First-principles data

compound, space group, case, theory, remark, no-phonon line energy for hole trapping by the defect in charge state 0 [eV], Franck-Condon shift dFC for capture of a hole by a center of charge 0 [eV], avg. phonon energy (h⁺ capture at q = 0) [meV], lower bound on the Huang–Rhys factor S for hole capture in charge state 0, classical hole capture barrier (q = 0) [eV], emission peak energy for radiative hole capture in charge state 0 [eV]
Bi2Si2O7, C2/m, P on Si's site, r2SCAN with HSE06 band edges, further charges may be stable, 2.73, 1.75, 39, 45.0, 0.14, 0.98